First-principles data

When Mo(NMe2)4 adsorbed on amorphous SiO2 with 2.1 OSiMe3 and 2.1 OH per nm² (not dissociated, surface concentration 0.69E14 cm-2) is calculated with HSE06-D3//r2SCAN+rVV10 (remark: not checked against measurements; one small patch, and a learned potential made the glass; the surface is metastable, as it has a lower form), the adsorption energy E_ads (negative = exothermic) is -0.83 eV. When HCl adsorbed on hydroxylated α-Al2O3(0001), with 15.3 bridging OH per nm² (coverage 0.73 per nm², intact) is calculated with ωB97M-V//r2SCAN+rVV10 (remark: not checked against measurements; at best metastable, as a reacted form is lower in r2SCAN+rVV10), the adsorption energy E_ads (negative = exothermic) is -0.38 eV. We ran r2SCAN+rVV10 on HfCp2Cl2 adsorbed on β-Si3N4(0001) with 6.0 F and 6.0 NH per nm² (coverage 0.67 per nm², intact) (remark: not checked against measurements) and found that its adsorption energy E_ads (negative = exothermic) is -0.71 eV. When CF adsorbate on the clean (110) surface of tungsten (not dissociated, surface concentration 0.88E14 cm-2) is calculated with r2SCAN+rVV10 (remark: this method missed its lab check), the adsorption energy E_ads (negative = exothermic) is -5.80 eV.